Calculated properties

r2SCAN meta-GGA run on tetragonal IrTaO₄ (iridium tantalum oxide) (P4̄2₁m), temperature: 300 finished: c-axis κ_lat at room temperature from first-principles Boltzmann transport (r²SCAN) = 15.50 W m⁻¹ K⁻¹
r2SCAN meta-GGA run on tetragonal HfSnO₄ (hafnium tin oxide) (P4̄2₁m), temperature: 300 finished: c-axis κ_lat at room temperature from first-principles Boltzmann transport (r²SCAN) = 25.54 W m⁻¹ K⁻¹